DFT results

baddeleyite (ZrO2), Zr vacancy defect, charge -1, spin 1/2, about C1 symmetry by PBEsol on HSE06 geometries (remark: the state is in doubt) => total spin-up minus spin-down population of the O atoms 1.00 electrons, total spin-up minus spin-down population of the Zr atoms 0.00 electrons
alpha-quartz SiO2 in P3221, Pt on Si's site, charge +1, spin 1/2, about C2 symmetry by r²SCAN on HSE06 geometries (remark: the ground state is unsure) => total spin-up minus spin-down population of the O atoms 0.58 electrons, total spin-up minus spin-down population of the Pt atoms 0.42 electrons, total spin-up minus spin-down population of the Si atoms 0.00 electrons